formula & space group & functional & remark & ΔEf [eV/atom] & measured \\
\hline
Y2IrRh & Fm-3m & r2SCAN+D3(BJ)-ATM & - & -0.91 & - \\
strontium cobalt germanide (SrCo2Ge2) & I4/mmm, tetragonal & LDA & doubtful: it includes the strain energy of another functional's geometry & -0.52 & - \\
cesium indium gallium hydride (Cs2InGaH4) & Amm2, orthorhombic & PBEsol & - & -0.22 & - \\
gold cobalt palladium arsenide (AuCoPd2As2) & P-4m2, tetragonal & PET-OMat-S (machine-learned potential) & - & -0.04 & - \\
niobium cobalt aluminum silicide (Nb3CoAl3Si2) & P-62m, hexagonal & PBEsol & - & -0.55 & - \\
dimagnesium tricarbide (Mg2C3) & C2/m, monoclinic & r²SCAN & - & 0.03 & Mg2C3 (Pnnm): formation enthalpy = 79.5 kJ/mol (298 K) \\
iridium diboride (IrB2) & Pmmn, orthorhombic & LDA & - & -0.11 & - \\
Cd3MgS2Se2 & P3m1, trigonal & PET-OMat-S (machine-learned potential) & - & -0.79 & - \\
Ti3PdAg2 & P4/mmm & PBEsol & - & -0.15 & - \\
scandium zirconium vanadium antimonide (ScZrV2Sb2) & I4mm, tetragonal & r2SCAN+SOC & - & -0.59 & - \\
strontium lanthanum ruthenium oxide (Sr2LaRu3O9) & P-3m1, trigonal & HSE06 & - & -1.96 & - \\
Ca4TeSe3 & Pm-3m, cubic & r²SCAN & - & -2.19 & - \\